Task: estimate the PBEsol on HSE06 geometries result for Ru_i in alpha-aluminum oxide (charge state -1, total spin 1/2, approximate point group C1) (remark: this charge is never the stable one).
Answer: net spin on all the Al atoms 0.07 electrons, net spin on all the O atoms 0.27 electrons and net spin on all the Ru atoms 0.66 electrons

Task: estimate the GGA-PBEsol result for H at the bcc W Σ9 (221)[1-10] symmetric tilt GB (solute coverage of one atom per 0.90 nm²) (remark: only its sign in r2SCAN was checked against measurements).
Answer: Rice-Wang change in the work of separation per solute atom (negative if embrittling) (solute at its most stable site on either fracture surface) -0.88 eV

Task: estimate the transition-state theory with Eckart tunneling on PW6B95-D3(BJ)//ωB97X-D3(BJ) result for the gas-phase abstraction Nb((CH3)3CN)(N(CH3)2)3 + CH3 → Nb(CH3C(CH2)(CH3)N)(N(CH3)2)3 + CH4 (remark: not checked against measurements).
Answer: log10 of the rate constant in cm³ molecule⁻¹ s⁻¹ (100 °C, high-pressure limit) -18.1, log10 of the rate constant in cm³ molecule⁻¹ s⁻¹ (200 °C, high-pressure limit) -17.2, log10 of the rate constant in cm³ molecule⁻¹ s⁻¹ (300 °C, high-pressure limit) -16.4 and log10 of the rate constant in cm³ molecule⁻¹ s⁻¹ (400 °C, high-pressure limit) -15.9

Q: What does r2SCAN on HSE06 geometries give for the (Zr_Hf + N_i) complex in m-hafnia (charge +2, spin 1/2, about C1 symmetry, nucleus: Zr with 7 O at 2.07 to 2.29 Å and 1 N at 2.40 Å, part of the defect, 2.4 Å from the atom with the most spin) (remark: the isotropic part lacks core polarization; in a test radical the isotropic part was over 25% off the all-electron value)?
A: The axial ⁹¹Zr hyperfine coupling b (A∥ = a + 2b) is 0.67 MHz.

Q: What does rev-vdW-DF2//r2SCAN+rVV10 give for the reaction 1/2 H2(g) → H(surface) on H adsorbed on clean GaAs(110), coverage 3.0 nm⁻² (simulation cell with a 1.35 nm² cross-section parallel to the surface) (remark: r2SCAN+rVV10 missed its lab check on metals)?
A: The mean reaction energy (from zero up to this coverage) is -0.03 eV and the mean reaction energy (from 1.5 per nm² up to this coverage) is -0.06 eV.

Task: estimate the PBEsol ΔSCF on r2SCAN+rVV10 geometries result for a surface Zr atom (bonded to 6 O, and to N of the adsorbate; 1.0 Å below the adsorbate-free surface's top heavy atom) beside the adsorbed product of the step O-H* + Hf(NMe2)4 → O-Hf(NMe2)3* + HNMe2 on OH-terminated m-ZrO2(001) (7.5 bridging OH nm⁻²) (θ = 0.93 nm⁻²) (remark: its lab check passed, but had no case like this; its calibration, in a metal, may not carry over; the product may have lower forms; less sure for a transition metal in a compound).
Answer: core-level Zr 3d5/2 binding energy (from the vacuum level of the adsorbate-free surface, calibrated to one measured line) 186.09 eV

Q: What does ωB97M-V//ωB97X-D3(BJ) give for the gas-phase ion-pair formation e⁻ + SeMe(SMe) → SeMe⁻ + SMe⁺ (rearranged) + e⁻ (remark: not checked against measurements)?
A: The thermochemical threshold energy at 0 K is 8.54 eV.

Task: estimate the rev-vdW-DF2 result for the reaction SiCl4* → SiCl3* + Cl* on Ni-terminated δ-Ni2Si(100) (axes b < a < c) precovered with 22.9 Ni per nm² (1.05 nm² cell) (remark: this method missed its lab check on clean surfaces' barriers; the saddle is mainly another motion than the bond's breaking; the clean surface's value is doubtful; further bonds break past the saddle).
Answer: energy of the transition state less that on the clean surface, both relative to the gas -0.29 eV

Task: estimate the HSE06 hybrid DFT result for the (Si_Ge + F_i) complex in germanium-I (minimum-energy configuration at every charge state).
Answer: transition level above the valence band top at a hydrostatic volume change of -1.5% (+1/-1) 0.147 eV, transition level above the valence band top at a hydrostatic volume change of +1.5% (+1/-1) 0.222 eV, transition level above the valence band top at -2% biaxial strain in the (001) plane in the most favourable orientation (+1/-1) 0.023 eV, transition level above the valence band top at +2% biaxial strain in the (001) plane in the most favourable orientation (+1/-1) 0.074 eV, transition level above the valence band top at -1% strain under uniaxial stress along [110] in the most favourable orientation (+1/-1) 0.117 eV and transition level above the valence band top at +1% strain under uniaxial stress along [110] in the most favourable orientation (+1/-1) 0.173 eV

Task: estimate the r2SCAN meta-GGA result for O at an interstitial site near the interface between (11-20)-oriented 4H-SiC and its SiO2 overlayer (on the a-SiO2 side, 0.0 Å from interface 1, bonds to Si: 3 at charge +2, 2 at charge -2) (remark: one site in one model; a metastable level in HSE06; the defect moves or rebonds away from this site; the same calculation in HSE06 missed its lab check).
Answer: transition level above valence band of 4H-SiC (-1/-2) 1.56 eV

Task: estimate the GGA-PBEsol result for diffusion of phosphorus along the Σ3 (112)[1-10] symmetrical tilt grain boundary in face-centered cubic rhodium (remark: the same calculation in r2SCAN missed its lab check).
Answer: energy of the substitutional P above the most stable state of P there 0.52 eV, energy of the pair of substitutional P and a vacancy on Rh sites above the most stable state of P there 1.66 eV and energy of the P interstitial or interstitialcy above the most stable state of P there 0.00 eV

Task: estimate the ωB97X-D3(BJ) result for the product complex of the gas-phase ligand exchange Hf(N(CH3)2)4 + Si2H6 → HfH(N(CH3)2)3 + CH3N(CH3)SiH2SiH3 (in the singlet electronic state).
Answer: Si-N distance (bond that the reaction forms) 1.82 Å and Si-N Mayer bond order (bond that the reaction forms) 0.84

Task: estimate the rev-vdW-DF2 result for the splitting of SiH2CH3* into CH3* and SiH2* on the silicon-terminated (021) face of ZrSi2 (c the shortest axis, b the longest) (remark: this method missed its lab check; the barrier may be too low, as DFT didn't follow the whole path; a much lower path may exist).
Answer: activation barrier from the adsorbed reactant 1.65 eV

Task: estimate the GGA-PBEsol result for polar orthorhombic (Pca21) HfO2 with Si on 3.12% of the cation sites and Ce on 3.12% of the cation sites (stress-free, one quasi-random Hf30SiCeO64 cell, single domain, axis 1 the long one and 3 along the polarization as counted from fluorite) (remark: not checked against measurements).
Answer: elastic constant C44 83 GPa, elastic constant C55 77 GPa and elastic constant C66 117 GPa

Task: estimate the PBE0-D3(BJ)//ωB97X-D3(BJ) result for the reactant complex of the gas-phase protolysis SiH3N(CH3)2 + CH3C(O)OH → SiH2(N(CH3)2)(OC(CH3)(O)) + H2 (singlet) (remark: not checked against measurements).
Answer: enthalpy at 298 K relative to the separated reactants -39.3 kJ/mol

Task: estimate the ωB97M-V/SMD//B3LYP-D4 result for the aqueous oxidation of the Ge-Ge bond of GeH-Ge at a corner of a ten-atom cage cut from germanium and capped with H, as on a (111) face (a cluster model of germanium) by HO2⁻ (microsolvated by 3 additional H2O, c(etchant) = 1 mol/L, oxidation in multiple steps) (remark: this method missed its lab check; the change with temperature is unreliable; ωB97M-V's barriers for Ge and SiGe are far above those from measured etch rates).
Answer: Gibbs energy barrier at 80 °C (largest rise from the reactants or any minimum reached first) 128.0 kJ/mol and log10 of the Eyring rate per bond in s⁻¹ (80 °C, 1 mol/L of etchant) -6.1